r2SCAN ΔSCF gives an In atom (neighbours O at 2.05, 2.10, 2.14, 2.16, 2.41 and 2.60 Å; nearest metal Zn at 2.91 Å; 3.26 Å from the defect) at interstitial H (charge +1; as a hydroxyl; nearest metals Zn at 2.3 Å, In at 2.5 Å, Zn at 2.8 Å, In at 2.9 Å and Zn at 3.1 Å) in amorphous InGaZnO₄ quenched at 270 K/ps (remark: not checked against measurements; a learned potential made the glass; without the cell's charged background, about 0.2 eV higher per unit of positive charge) an E_B(In 3d) − ⟨E_B(In 3d, defect-free film)⟩ of 0.21 eV.